First-principles data

Formula	Space group	Method	C$_{11}$ [GPa]	C$_{12}$ [GPa]	C$_{13}$ [GPa]	C$_{33}$ [GPa]	C$_{44}$ [GPa]
CuNO$_3$	#167	MACE-MPA-0+D3(BJ) (machine-learned potential)	89.67	84.69	44.04	114.4	7.73